DFT results

Cu(111) with adsorbed SiH4 was studied in rev-vdW-DF2, where its smallest bond length between Si of the adsorbate and Cu of the surface equals 2.42 Å, its smallest bond length between H of the adsorbate and Cu of the surface equals 1.64 Å and its maximum Si–H bond distance in the adsorbate equals 1.66 Å.